DFT results

At the r²SCANh level, lanthanum tantalum nitride (LaTaN3) in P21/c shows a formation enthalpy of -1.39 eV/atom.
According to r²SCAN, Na2CuBi in Cmcm has a volume of 25.6 Å3/atom.
At the r²SCAN+rVV10 level, MoTe2 (molybdenum(IV) telluride) in P63/mmc shows a ρ of 7.21 g cm⁻³, an energy relative to competing phases of 17 meV/atom and an atomisation energy per atom of 3.96 eV/atom. Experiment gives MoTe2 (hexagonal, P63/mmc) a density of 7.7 g/cm³ (298 K).
At the r²SCAN level, Nb2CoNiSn2 intermetallic in P-4m2 shows a volume of 17.6 Å3/atom.
At the r²SCAN+U fit to orders, mean field level, actinium cobalt manganese oxide (Ac2CoMnO6) in C2/m shows a mean-field estimate of the Curie point from Jij fitted to spin-configuration energies of 483 K.
At the GGA-PBE level, YTaVB6 in P6mm shows a volume of 9.5 Å3/atom.
At the r²SCAN+U level, iron chromium molybdenum oxide (Fe2CrMoO6) in R3 shows a calculated smallest direct gap of 1.26 eV.
At the GGA-PBE level, orthorhombic copper zinc silicon selenide shows a formation enthalpy of -0.40 eV/atom.
According to r²SCAN, CrO2 (chromium(IV) oxide) in I-42d has a net magnetization of 0.67 Bohr magnetons per atom. When CrO2 (P42/mnm) is measured, the saturation moment per atom is 0.677 μB.
At the r²SCAN level, GeReO4 in P2/c shows a ρ of 9.04 g cm⁻³, an energy relative to competing phases of 87 meV/atom and an atomisation energy per atom of 5.44 eV/atom.
According to GGA-PBEsol, lithium ruthenium silicide (LiRu3Si2) in I4/mmm has a formation enthalpy of -0.52 eV/atom.
At the r²SCAN level, NaMgBO3 in C2/c shows a ρ of 2.97 g cm⁻³, an energy relative to competing phases of -5 meV/atom and an atomisation energy per atom of 5.54 eV/atom.
According to r²SCAN, calcium ruthenium rhodium boride (CaRuRh2B2) in Cmmm has a ρ of 7.83 g cm⁻³, an energy relative to competing phases of 12 meV/atom, an atomisation energy per atom of 5.84 eV/atom and a density of states at the Fermi energy of 0.39 per eV per atom.
According to r²SCAN, ZrMnAl in Amm2 (remark: the magnetic order is undecided) has a net magnetization of 0.38 Bohr magnetons per atom.
According to r²SCAN, lutetium gallium oxide (Lu3GaO6) in P21/c has a net magnetization of 0.00 Bohr magnetons per atom.
According to optB86b-vdW, RaGa2Cl8 in P422 has a ρ of 3.00 g cm⁻³ and an energy relative to competing phases of 44 meV/atom.
At the r²SCAN level, potassium platinum aluminum oxide (KPt3AlO8) in R-3m shows a volume of 15.4 Å3/atom.
According to r²SCAN, Co2RhPt2 intermetallic in P4/m has a ρ of 15.01 g cm⁻³, an energy relative to competing phases of 27 meV/atom, an atomisation energy per atom of 5.34 eV/atom and a density of states at the Fermi energy of 0.80 per eV per atom.
According to r²SCAN+U, Sr2MnGeO6 in Fm-3m has a maximum on-site magnetic moment of 2.57 μB, a saturation magnetization of 0.00 T and a min(E_non-FM) − EFM of -14.2 meV per magnetic atom.
According to r²SCAN, Mn2FePd6Zn intermetallic in I-4m2 has a net magnetization of 0.00 Bohr magnetons per atom.
At the r²SCAN level, barium mercury aluminum silicide (Ba2HgAlSi2) in P-6m2 shows a net magnetization of 0.00 Bohr magnetons per atom.
At the r²SCAN level, lutetium bismuth tantalum oxide (LuBiTa2O8) in C2 shows a formation enthalpy of -2.94 eV/atom.
According to r²SCAN+rVV10, B2O3 in Cm has a ρ of 2.39 g cm⁻³ and an atomisation energy per atom of 6.76 eV/atom. Measurements on B2O3 (amorphous, vitreous) find a density of 1.844 g/cm³ (298 K). Measurements on B2O3 (phase not stated) find a cohesive energy of 6.467 eV per atom (heats of formation).
According to GGA-PBE, K4PdSn4 intermetallic in P42/n has a formation enthalpy of -0.32 eV/atom.
At the GLLB-SC level, yttrium gold antimonide (Y3Au3Sb4) in I-43d shows a calculated minimum direct gap minus fundamental gap from GLLB-SC of 0.15 eV.
At the r²SCAN+rVV10 level, palladium gallium sulfide (PdGa2S4) in P21/c shows a net magnetization of 0.00 Bohr magnetons per atom.
At the r²SCAN level, sodium zinc hydride (Na2ZnH4) in P-421c shows a net magnetization of 0.00 Bohr magnetons per atom.
At the r²SCAN level, Lu5NiPb3 intermetallic in P63/mcm shows a net magnetization of 0.00 Bohr magnetons per atom.
At the r²SCAN level, thortveitite-type Sc2Ge2O7 in C2/m shows a calculated electronic band gap of 5.07 eV.
At the GGA-PBEsol level, strontium manganese tungsten oxide (Sr2MnWO6) in P21/c shows a formation enthalpy of -2.52 eV/atom.
At the HSE level, Be2ThB2O7 in Pmn21 shows a net magnetization of 0.00 Bohr magnetons per atom.
At the r²SCAN level, KCuMn3Se4 in Cmme shows a net magnetization of 0.00 Bohr magnetons per atom.